First-principles data

Compound  Space group  System  Theory  Remark  Surface energy [J/m2]
Ru5ZnSi4  R-3m, rhombohedral  (11-20) facet  r2SCAN  -  2.01
Y2Ni2Ga7Ge  Amm2, orthorhombic  (015) facet, without spin polarization  r2SCAN  -  1.14
Cd2Si2Sb3P  C2  (31-1) surface  r2SCAN  may be polar  0.59
Er3Fe2Si3  Cmcm, orthorhombic  (010) facet, without spin polarization  PBEsol  -  1.24